Computed values

1. gaseous VEt4⁻, triplet, anion of: tetraethylvanadium: ωB97X-D3(BJ) Hirshfeld charge on the V atom 0.32 e, Hirshfeld charge on each ethyl ligand -0.33 e, Hirshfeld spin population on the V atom 1.90, Hirshfeld spin population on each ethyl ligand 0.03